Computed values

At the ωB97M-V//PBE0-D3(BJ) level, the gas-phase reaction Sr(C5Me5)2 + HF → Sr(C5Me5)F + C5Me5H (remark: not checked against measurements; the saddle lies below the separated products; the reactants first form a complex; the barrier from the reactants' complex may be much higher) shows a Δ‡G (one step, 298 K, 1 bar, from separated reactants) of -7 kJ mol⁻¹ and a Δ‡G (one step, 500 K, 1 bar, from separated reactants) of 24 kJ mol⁻¹.